Calculated properties

amorphous In-Ga-Zn-O (In:Ga:Zn = 3:2:1), O atom (bonded to 1 In, 1 Ga and 1 Zn; 2.65 Å from the defect) at an O vacancy holding one H (charge +1; as H on metal; the missing O was bonded to 2 In and 1 Zn; nearest metals In at 1.9 Å, Zn at 2.3 Å, In at 2.6 Å, Ga at 2.9 Å and Ga at 3.3 Å) by DFT-r2SCAN (remark: not checked against measurements; a learned potential made the glass; includes a lasting rearrangement of the glass; without the cell's charged background, about 0.2 eV higher per unit of positive charge; with the core hole its sign may differ) → initial-state O 1s binding-energy shift (relative to its element's mean in the defect-free film) 0.15 eV, initial-state O 1s binding-energy shift (relative to the same atom without the defect) 0.81 eV
amorphous In-Ga-Zn-O (In:Ga:Zn = 10:1:1), O atom (bonded to 2 In and 1 Ga; 3.17 Å from the defect) at an O vacancy (charge 0; the missing O was bonded to 3 In; nearest metals In at 1.3 Å, In at 1.9 Å, In at 2.5 Å, In at 3.6 Å and In at 3.6 Å) by DFT-r2SCAN (remark: not checked against measurements; a learned potential made the glass; includes a lasting rearrangement of the glass; with the core hole its sign may differ) → initial-state O 1s binding-energy shift (relative to its element's mean in the defect-free film) -0.41 eV, initial-state O 1s binding-energy shift (relative to the same atom without the defect) 0.08 eV
amorphous In-Ga-Zn-O (In:Ga:Zn = 5:1:6), O atom (bonded to 2 In and 1 Ga; 3.89 Å from the defect) at an O vacancy holding two H (charge +2; as one H on metal and a hydroxyl; the missing O was bonded to 1 In and 3 Zn; nearest metals Zn at 1.8 Å, In at 2.0 Å, Zn at 2.4 Å, Zn at 2.4 Å and In at 3.6 Å) by DFT-r2SCAN (remark: not checked against measurements; a learned potential made the glass; includes a lasting rearrangement of the glass; without the cell's charged background, about 0.2 eV higher per unit of positive charge; with the core hole its sign may differ) → initial-state O 1s binding-energy shift (relative to its element's mean in the defect-free film) 0.11 eV, initial-state O 1s binding-energy shift (relative to the same atom without the defect) 0.16 eV
amorphous In-Ga-Zn-O (In:Ga:Zn = 4:2:3), O atom (bonded to 3 In; 3.03 Å from the defect) at interstitial H (charge -1; as a hydroxyl; nearest metals Zn at 2.6 Å, In at 2.6 Å, In at 2.7 Å, Ga at 2.8 Å and Ga at 3.1 Å) by DFT-r2SCAN (remark: not checked against measurements; a learned potential made the glass; it may ionize in a larger cell; metals trap two of the electrons, and in HSE06 such forms are almost never as stable as charge +1; without the cell's charged background, about 0.2 eV higher per unit of positive charge; with the core hole its sign may differ) → initial-state O 1s binding-energy shift (relative to its element's mean in the defect-free film) -0.72 eV, initial-state O 1s binding-energy shift (relative to the same atom without the defect) 0.04 eV
InGaZnO₄ (amorphous, low density, 5.53 g/cm³), O atom (bonded to 1 In, 1 Ga and 1 Zn; 3.96 Å from the defect) at an O vacancy holding one H (charge -1; as H on metal; the missing O was bonded to 1 In and 2 Ga; nearest metals Ga at 1.6 Å, In at 2.1 Å, Ga at 2.5 Å, Zn at 3.4 Å and In at 3.5 Å) by DFT-r2SCAN (remark: not checked against measurements; a learned potential made the glass; metals trap two of the electrons, and in HSE06 such forms are almost never as stable as charge +1; includes a lasting rearrangement of the glass; without the cell's charged background, about 0.2 eV higher per unit of positive charge; with the core hole its sign may differ) → initial-state O 1s binding-energy shift (relative to its element's mean in the defect-free film) -0.38 eV, initial-state O 1s binding-energy shift (relative to the same atom without the defect) -0.29 eV
In-Ga-O in the amorphous phase (In:Ga at. ratio 3:1), O atom (bonded to 1 In and 2 Ga; 2.72 Å from the defect) at interstitial H (charge -1; as H on metal; nearest metals Ga at 1.5 Å, In at 2.3 Å, In at 2.5 Å, In at 3.3 Å and Ga at 3.4 Å) by DFT-r2SCAN (remark: not checked against measurements; a learned potential made the glass; usually not the lowest form at this charge; includes a lasting rearrangement of the glass; without the cell's charged background, about 0.2 eV higher per unit of positive charge; with the core hole its sign may differ) → initial-state O 1s binding-energy shift (relative to its element's mean in the defect-free film) -0.10 eV, initial-state O 1s binding-energy shift (relative to the same atom without the defect) -0.12 eV
amorphous In-Ga-Zn-O (In:Ga:Zn = 1:2:1), O atom (bonded to 2 In and 1 Ga; 3.22 Å from the defect) at an O vacancy holding one H (charge -1; as H on metal; the missing O was bonded to 1 In and 2 Ga; nearest metals In at 1.6 Å, Ga at 1.7 Å, Ga at 2.0 Å, Zn at 3.4 Å and In at 3.8 Å) by DFT-r2SCAN (remark: not checked against measurements; a learned potential made the glass; metals trap two of the electrons, and in HSE06 such forms are almost never as stable as charge +1; without the cell's charged background, about 0.2 eV higher per unit of positive charge; with the core hole its sign may differ) → initial-state O 1s binding-energy shift (relative to its element's mean in the defect-free film) -0.53 eV, initial-state O 1s binding-energy shift (relative to the same atom without the defect) -0.20 eV
amorphous In-Ga-Zn oxide (In:Ga:Zn = 1:3:2), O atom (bonded to 1 In and 3 Zn; 3.55 Å from the defect) at an O vacancy holding two H (charge +2; as one H on metal and a hydroxyl; the missing O was bonded to 2 In and 1 Ga; nearest metals Ga at 1.9 Å, In at 2.1 Å, In at 2.2 Å, Ga at 3.2 Å and Ga at 3.2 Å) by DFT-r2SCAN (remark: not checked against measurements; a learned potential made the glass; without the cell's charged background, about 0.2 eV higher per unit of positive charge; with the core hole its sign may differ) → initial-state O 1s binding-energy shift (relative to its element's mean in the defect-free film) 0.04 eV, initial-state O 1s binding-energy shift (relative to the same atom without the defect) 0.27 eV
amorphous In-Ga-Zn-O (In:Ga:Zn = 1:1:2), O atom (bonded to 2 Ga and 1 Zn; 3.27 Å from the defect) at an O vacancy (charge +2; the missing O was bonded to 2 Ga and 1 Zn; nearest metals Ga at 1.7 Å, Zn at 1.9 Å, Ga at 1.9 Å, Zn at 3.3 Å and In at 3.3 Å) by DFT-r2SCAN (remark: not checked against measurements; a learned potential made the glass; the structure isn't a minimum in HSE06; includes a lasting rearrangement of the glass; without the cell's charged background, about 0.2 eV higher per unit of positive charge; with the core hole its sign may differ) → initial-state O 1s binding-energy shift (relative to its element's mean in the defect-free film) 0.16 eV, initial-state O 1s binding-energy shift (relative to the same atom without the defect) 0.39 eV
amorphous In-Ga-Zn-O (In:Ga:Zn = 1:1:4), O atom (bonded to 1 In and 3 Zn; 3.27 Å from the defect) at interstitial H (charge -1; as a hydroxyl; nearest metals Zn at 2.4 Å, Zn at 2.6 Å, Zn at 2.6 Å, Ga at 2.7 Å and In at 2.7 Å) by DFT-r2SCAN (remark: not checked against measurements; a learned potential made the glass; the structure isn't a minimum in HSE06; it may ionize in a larger cell; metals trap two of the electrons, and in HSE06 such forms are almost never as stable as charge +1; without the cell's charged background, about 0.2 eV higher per unit of positive charge; with the core hole its sign may differ) → initial-state O 1s binding-energy shift (relative to its element's mean in the defect-free film) -0.35 eV, initial-state O 1s binding-energy shift (relative to the same atom without the defect) -0.69 eV
Ga-Zn-O in the amorphous phase (Ga:Zn at. ratio 1:2), O atom (bonded to 1 Ga and 2 Zn; 2.85 Å from the defect) at an O vacancy holding two H (charge +2; as one H on metal and a hydroxyl; the missing O was bonded to 2 Ga and 1 Zn; nearest metals Ga at 1.8 Å, Ga at 1.9 Å, Zn at 2.3 Å, Zn at 2.7 Å and Zn at 3.6 Å) by DFT-r2SCAN (remark: not checked against measurements; a learned potential made the glass; without the cell's charged background, about 0.2 eV higher per unit of positive charge; with the core hole its sign may differ) → initial-state O 1s binding-energy shift (relative to its element's mean in the defect-free film) 0.17 eV, initial-state O 1s binding-energy shift (relative to the same atom without the defect) 0.29 eV
In-Ga-O in the amorphous phase (In:Ga at. ratio 2:1), O atom (bonded to 2 In and 1 Ga; to 3 In and 1 Ga without the defect; 1.49 Å from the defect) at interstitial H (charge -1; as a hydroxyl; nearest metals Ga at 2.4 Å, In at 2.5 Å, Ga at 2.6 Å, In at 2.6 Å and In at 2.7 Å) by DFT-r2SCAN (remark: not checked against measurements; a learned potential made the glass; metals trap two of the electrons, and in HSE06 such forms are almost never as stable as charge +1; without the cell's charged background, about 0.2 eV higher per unit of positive charge; with the core hole its sign may differ) → initial-state O 1s binding-energy shift (relative to its element's mean in the defect-free film) -0.17 eV, initial-state O 1s binding-energy shift (relative to the same atom without the defect) -0.23 eV
amorphous In-Ga-Zn-O (In:Ga:Zn = 1:3:6), O atom (bonded to 1 Ga and 2 Zn; 3.20 Å from the defect) at interstitial H (charge -1; as H on metal; nearest metals Ga at 1.6 Å, Zn at 2.1 Å, In at 2.7 Å, Zn at 3.2 Å and Ga at 3.3 Å) by DFT-r2SCAN (remark: not checked against measurements; a learned potential made the glass; usually not the lowest form at this charge; includes a lasting rearrangement of the glass; without the cell's charged background, about 0.2 eV higher per unit of positive charge; with the core hole its sign may differ) → initial-state O 1s binding-energy shift (relative to its element's mean in the defect-free film) -0.42 eV, initial-state O 1s binding-energy shift (relative to the same atom without the defect) -0.26 eV
amorphous In-Ga-Zn-O (In:Ga:Zn = 2:1:1), O atom (bonded to 1 In and 2 Ga; 3.60 Å from the defect) at interstitial H (charge +1; as a hydroxyl; nearest metals Ga at 2.5 Å, In at 2.7 Å, In at 3.0 Å, In at 3.3 Å and Zn at 3.5 Å) by DFT-r2SCAN (remark: not checked against measurements; a learned potential made the glass; without the cell's charged background, about 0.2 eV higher per unit of positive charge; with the core hole its sign may differ) → initial-state O 1s binding-energy shift (relative to its element's mean in the defect-free film) 0.20 eV, initial-state O 1s binding-energy shift (relative to the same atom without the defect) 0.07 eV
amorphous In2O3, O atom (bonded to 4 In; 2.40 Å from the defect) at an O vacancy holding two H (charge 0; as two H on metals; the missing O was bonded to 4 In; nearest metals In at 2.0 Å, In at 2.2 Å, In at 2.3 Å, In at 2.6 Å and In at 3.7 Å) by DFT-r2SCAN (remark: not checked against measurements; a learned potential made the glass; with the core hole its sign may differ) → initial-state O 1s binding-energy shift (relative to its element's mean in the defect-free film) 0.18 eV, initial-state O 1s binding-energy shift (relative to the same atom without the defect) -0.09 eV
amorphous In-Ga-Zn-O (In:Ga:Zn = 2:2:1), O atom (bonded to 2 Ga and 1 Zn; 3.83 Å from the defect) at interstitial H (charge +1; as a hydroxyl; nearest metals Ga at 2.5 Å, Zn at 2.6 Å, In at 2.8 Å, In at 2.8 Å and In at 3.0 Å) by DFT-r2SCAN (remark: not checked against measurements; a learned potential made the glass; without the cell's charged background, about 0.2 eV higher per unit of positive charge; with the core hole its sign may differ) → initial-state O 1s binding-energy shift (relative to its element's mean in the defect-free film) 0.42 eV, initial-state O 1s binding-energy shift (relative to the same atom without the defect) 0.00 eV
Ga₂O₃ in the amorphous phase, O atom (bonded to 3 Ga; 3.12 Å from the defect) at an O vacancy (charge 0; the missing O was bonded to 2 Ga; nearest metals Ga at 1.3 Å, Ga at 1.6 Å, Ga at 3.0 Å, Ga at 3.5 Å and Ga at 3.7 Å) by DFT-r2SCAN (remark: not checked against measurements; a learned potential made the glass; includes a lasting rearrangement of the glass; with the core hole its sign may differ) → initial-state O 1s binding-energy shift (relative to its element's mean in the defect-free film) 0.32 eV, initial-state O 1s binding-energy shift (relative to the same atom without the defect) 0.02 eV
amorphous In-Ga-Zn-O (In:Ga:Zn = 2:1:2), O atom (bonded to 1 In, 1 Ga and 2 Zn; 2.80 Å from the defect) at an O vacancy holding two H (charge +2; as one H on metal and a hydroxyl; the missing O was bonded to 2 In, 1 Ga and 1 Zn; nearest metals Zn at 1.9 Å, In at 2.2 Å, Ga at 2.4 Å, In at 2.6 Å and Zn at 3.2 Å) by DFT-r2SCAN (remark: not checked against measurements; a learned potential made the glass; without the cell's charged background, about 0.2 eV higher per unit of positive charge; with the core hole its sign may differ) → initial-state O 1s binding-energy shift (relative to its element's mean in the defect-free film) 0.50 eV, initial-state O 1s binding-energy shift (relative to the same atom without the defect) 0.25 eV
Ga-Zn-O in the amorphous phase (Ga:Zn at. ratio 1:5), O atom (bonded to 4 Zn; to 3 Zn without the defect; 3.90 Å from the defect) at an O vacancy (charge +2; the missing O was bonded to 1 Ga and 3 Zn; nearest metals Zn at 2.3 Å, Zn at 2.4 Å, Ga at 2.7 Å, Zn at 2.7 Å and Zn at 3.2 Å) by DFT-r2SCAN (remark: not checked against measurements; a learned potential made the glass; without the cell's charged background, about 0.2 eV higher per unit of positive charge; with the core hole its sign may differ) → initial-state O 1s binding-energy shift (relative to its element's mean in the defect-free film) 0.11 eV, initial-state O 1s binding-energy shift (relative to the same atom without the defect) 0.83 eV
amorphous Ga-Zn oxide (Ga:Zn = 2:1), O atom (bonded to 2 Ga and 1 Zn; 3.04 Å from the defect) at interstitial H (charge -1; as H on metal; nearest metals Ga at 1.6 Å, Zn at 1.8 Å, Ga at 2.9 Å, Ga at 3.2 Å and Zn at 3.2 Å) by DFT-r2SCAN (remark: not checked against measurements; a learned potential made the glass; usually not the lowest form at this charge; includes a lasting rearrangement of the glass; without the cell's charged background, about 0.2 eV higher per unit of positive charge; with the core hole its sign may differ) → initial-state O 1s binding-energy shift (relative to its element's mean in the defect-free film) -0.12 eV, initial-state O 1s binding-energy shift (relative to the same atom without the defect) 0.30 eV
Ga-Zn-O in the amorphous phase (Ga:Zn at. ratio 1:1), O atom (bonded to 2 Ga and 1 Zn; 3.27 Å from the defect) at an O vacancy holding two H (charge 0; as two H on metals; the missing O was bonded to 2 Ga and 1 Zn; nearest metals Ga at 1.8 Å, Zn at 1.9 Å, Ga at 2.2 Å, Zn at 3.2 Å and Ga at 3.2 Å) by DFT-r2SCAN (remark: not checked against measurements; a learned potential made the glass; with the core hole its sign may differ) → initial-state O 1s binding-energy shift (relative to its element's mean in the defect-free film) 0.15 eV, initial-state O 1s binding-energy shift (relative to the same atom without the defect) 0.00 eV
In-Zn-O in the amorphous phase (In:Zn at. ratio 5:1), O atom (bonded to 4 In; 3.73 Å from the defect) at interstitial H (charge -1; as a hydroxyl; nearest metals Zn at 2.1 Å, In at 2.5 Å, In at 2.5 Å, In at 2.6 Å and In at 3.2 Å) by DFT-r2SCAN (remark: not checked against measurements; a learned potential made the glass; it may ionize in a larger cell; metals trap two of the electrons, and in HSE06 such forms are almost never as stable as charge +1; without the cell's charged background, about 0.2 eV higher per unit of positive charge; with the core hole its sign may differ) → initial-state O 1s binding-energy shift (relative to its element's mean in the defect-free film) 0.22 eV, initial-state O 1s binding-energy shift (relative to the same atom without the defect) -0.11 eV
amorphous In-Zn oxide (In:Zn = 2:1), O atom (bonded to 2 In and 2 Zn; 3.97 Å from the defect) at interstitial H (charge -1; as H on metal; nearest metals Zn at 1.6 Å, In at 2.1 Å, In at 3.1 Å, In at 3.6 Å and Zn at 3.6 Å) by DFT-r2SCAN (remark: not checked against measurements; a learned potential made the glass; usually not the lowest form at this charge; without the cell's charged background, about 0.2 eV higher per unit of positive charge; with the core hole its sign may differ) → initial-state O 1s binding-energy shift (relative to its element's mean in the defect-free film) 0.01 eV, initial-state O 1s binding-energy shift (relative to the same atom without the defect) -0.03 eV
In-Zn-O in the amorphous phase (In:Zn at. ratio 1:1), O atom (bonded to 2 In and 2 Zn; 3.82 Å from the defect) at interstitial H (charge +1; as a hydroxyl; nearest metals Zn at 2.5 Å, Zn at 2.6 Å, Zn at 2.6 Å, Zn at 2.7 Å and Zn at 2.7 Å) by DFT-r2SCAN (remark: not checked against measurements; a learned potential made the glass; the structure isn't a minimum in HSE06; includes a lasting rearrangement of the glass; without the cell's charged background, about 0.2 eV higher per unit of positive charge; with the core hole its sign may differ) → initial-state O 1s binding-energy shift (relative to its element's mean in the defect-free film) -0.18 eV, initial-state O 1s binding-energy shift (relative to the same atom without the defect) -0.03 eV
amorphous In-Ga-Zn oxide (In:Ga:Zn = 1:4:1), O atom (bonded to 2 Ga and 1 Zn; 2.92 Å from the defect) at an O vacancy (charge 0; the missing O was bonded to 1 In and 2 Ga; nearest metals Ga at 1.3 Å, Ga at 1.7 Å, In at 2.5 Å, Ga at 3.1 Å and Ga at 3.4 Å) by DFT-r2SCAN (remark: not checked against measurements; a learned potential made the glass; with the core hole its sign may differ) → initial-state O 1s binding-energy shift (relative to its element's mean in the defect-free film) 0.29 eV, initial-state O 1s binding-energy shift (relative to the same atom without the defect) 0.06 eV
In-Zn-O in the amorphous phase (In:Zn at. ratio 1:3), O atom (bonded to 3 In and 2 Zn; to 2 In and 2 Zn without the defect; 3.72 Å from the defect) at an O vacancy holding one H (charge -1; as H on metal; the missing O was bonded to 3 In and 1 Zn; nearest metals In at 1.7 Å, Zn at 2.0 Å, Zn at 2.2 Å, Zn at 2.7 Å and Zn at 3.0 Å) by DFT-r2SCAN (remark: not checked against measurements; a learned potential made the glass; it may ionize in a larger cell; metals trap two of the electrons, and in HSE06 such forms are almost never as stable as charge +1; without the cell's charged background, about 0.2 eV higher per unit of positive charge; with the core hole its sign may differ) → initial-state O 1s binding-energy shift (relative to its element's mean in the defect-free film) -0.20 eV, initial-state O 1s binding-energy shift (relative to the same atom without the defect) -0.08 eV
amorphous In-Ga oxide (In:Ga = 1:1), O atom (bonded to 3 Ga; 2.81 Å from the defect) at interstitial H (charge -1; as H on metal; nearest metals Ga at 1.6 Å, Ga at 2.0 Å, Ga at 2.8 Å, In at 3.2 Å and In at 3.2 Å) by DFT-r2SCAN (remark: not checked against measurements; a learned potential made the glass; usually not the lowest form at this charge; without the cell's charged background, about 0.2 eV higher per unit of positive charge; with the core hole its sign may differ) → initial-state O 1s binding-energy shift (relative to its element's mean in the defect-free film) -0.33 eV, initial-state O 1s binding-energy shift (relative to the same atom without the defect) -0.11 eV
amorphous In-Ga-Zn-O (In:Ga:Zn = 5:1:3), O atom (bonded to 4 In; 3.98 Å from the defect) at an O vacancy holding two H (charge +2; as one H on metal and a hydroxyl; the missing O was bonded to 3 In and 1 Zn; nearest metals In at 2.0 Å, In at 2.5 Å, In at 2.6 Å, Zn at 2.6 Å and In at 3.6 Å) by DFT-r2SCAN (remark: not checked against measurements; a learned potential made the glass; without the cell's charged background, about 0.2 eV higher per unit of positive charge; with the core hole its sign may differ) → initial-state O 1s binding-energy shift (relative to its element's mean in the defect-free film) 0.21 eV, initial-state O 1s binding-energy shift (relative to the same atom without the defect) 0.12 eV
amorphous In-Ga oxide (In:Ga = 1:2), O atom (bonded to 1 In and 2 Ga; 3.46 Å from the defect) at an O vacancy (charge 0; the missing O was bonded to 2 In and 2 Ga; nearest metals Ga at 1.5 Å, In at 1.9 Å, In at 2.3 Å, Ga at 2.5 Å and Ga at 3.4 Å) by DFT-r2SCAN (remark: not checked against measurements; a learned potential made the glass; with the core hole its sign may differ) → initial-state O 1s binding-energy shift (relative to its element's mean in the defect-free film) -0.47 eV, initial-state O 1s binding-energy shift (relative to the same atom without the defect) -0.07 eV
amorphous In-Ga-Zn-O (In:Ga:Zn = 3:1:1), O atom (bonded to 2 In, 1 Ga and 1 Zn; 2.79 Å from the defect) at an O vacancy holding two H (charge 0; as two H on metals; the missing O was bonded to 2 In and 2 Zn; nearest metals Zn at 1.9 Å, In at 2.2 Å, Zn at 2.5 Å, In at 2.5 Å and Zn at 3.0 Å) by DFT-r2SCAN (remark: not checked against measurements; a learned potential made the glass; with the core hole its sign may differ) → initial-state O 1s binding-energy shift (relative to its element's mean in the defect-free film) 0.75 eV, initial-state O 1s binding-energy shift (relative to the same atom without the defect) 0.34 eV
amorphous Ga-Zn oxide (Ga:Zn = 5:1), O atom (bonded to 2 Ga and 1 Zn; 3.15 Å from the defect) at an O vacancy (charge +2; the missing O was bonded to 3 Ga; nearest metals Ga at 2.3 Å, Ga at 2.3 Å, Ga at 2.6 Å, Ga at 2.8 Å and Ga at 3.5 Å) by DFT-r2SCAN (remark: not checked against measurements; a learned potential made the glass; without the cell's charged background, about 0.2 eV higher per unit of positive charge; with the core hole its sign may differ) → initial-state O 1s binding-energy shift (relative to its element's mean in the defect-free film) -0.49 eV, initial-state O 1s binding-energy shift (relative to the same atom without the defect) -0.29 eV